Calculated properties

[PBEsol+DMFT] tetragonal Fe5Ni in No. 123, ε = +3% along [001], all other strain components zero (remark: not the ground state): calculated band-gap energy = 0.00 eV
[DFT-PBEsol] hexagonal YAg in No. 194 (remark: doubtful): average electron speed at the Fermi level = 3.903 10⁵ m/s